First-principles data

compound & system & theory & remark & reaction energy of the ligand's uptake [eV] \\
\hline
α-phase AlF$_3$(11$\bar{2}$0) & reaction AlBr2* + F* + HBr(g) → AlBr3* + HF(g) at a top Al atom (originally bonded to 5 F), surface area of 1.39 nm² per cell & rev-vdW-DF2//r²SCAN+rVV10 & not checked against measurements; a state may be metastable & 0.63 \\